Calculated properties

Na₆AsPS₈ (Pm, monoclinic)
functional: r²SCANh
remark: doubtful: it includes the strain energy of another functional's geometry
enthalpy of mixing ΔH_mix from the Pmn21 end members Na₃AsS₄ and Na₃PS₄: 0.107 meV per atom